Computed values

According to r2SCAN50, hafnium incorporated on the aluminum sublattice (HfAl) in chalcopyrite AlAgTe$_{2}$ (1 in 10) has a computed gap between filled and empty levels of 3.694 eV, a net spin moment of the cell of 1 μB and a largest spin moment on one atom of 0.686 μB. At the PBEsol level, the neutral hydrogen interstitial (H$_\text{i}$) in Pd$_{2}$P [P31m, #157] (27-atom cell) shows a largest shift of a host atom of 0.415 Å. According to r2SCAN+SOC, a neutral C interstitial in BaSn2Ge2 [I4/mmm] (25-atom cell, from the pure elements) (remark: doubtful: it includes the strain energy of another functional's geometry) has a formation energy of 2.25 eV. According to r2SCAN, Ni$_{2}$HfSi$_{2}$ [P4/nmm, #129] has a volume of 13.3 Å³ per atom. At the vdW-DF-C09 level, In substituting for Zn (site 1 of 6) in Mg2Zn6S7Se [Cm] (1 in 12) (remark: doubtful: it includes the strain energy of another functional's geometry) shows a substitution energy of 1.50 eV. According to PBEsol, a neutral Cu vacancy (4-fold site) in Sr2IrCu3Ga4 [P-4m2] (30-atom cell) has a density of states within about 0.4 eV of the Fermi level of 0.490 states/eV per atom. At the SevenNet-l3i5 (machine-learned potential) level, Cr$_{3}$V$_{4}$ [Cm, #8] shows a formation energy of -0.12 eV per atom. At the PBEsol level, Mg3HfTi2N6 [C2/m] shows an elastic Debye temperature of 779.5 K. According to r2SCAN, Cd$_{3}$SeTe$_{2}$(010) surface [Cc, #9] (6.7 Å film) has an ionization energy of 5.53 eV. At the r2SCAN+SOC level, Ba$_{2}$N$_{2}$F(010) surface [C2/c, #15] (8.2 Å film) (remark: doubtful: it includes the strain energy of another functional's geometry) shows a surface energy of 0.63 J/m². According to LDA, a neutral vacant tin site (VSn) in a sheet of SnTiZrS$_{6}$ (36-atom cell, from the pure elements) (remark: doubtful: it includes the strain energy of another functional's geometry) has a formation energy of 2.56 eV. At the HSE06 level, the (100) surface of Pt4In [I4/m] (9.4 Å film) (remark: doubtful: it includes the strain energy of another functional's geometry) shows a surface energy of 1.66 J/m². At the rev-vdW-DF2 level, Sc substituting for Zr in Hf2ZrC2 [R-3m] (1 in 7) shows a density of states within about 0.4 eV of the Fermi level of 0.478 states/eV per atom. At the r2SCAN level, the (101) surface of TaNbC2 [I41/amd] (11.9 Å film) shows a surface energy of 2.35 J/m². According to r2SCAN, Ca3Pd2Sn3 [C2/m] has a lowest optical phonon at the zone centre (negative if imaginary) of 25.63 cm⁻¹. According to r2SCAN+D3(BJ), an isolated sheet of RhAg$_{2}$Br$_{6}$ [P$\bar{3}$1m, #162] (2 layers) has a cleavage energy of 0.24 J/m².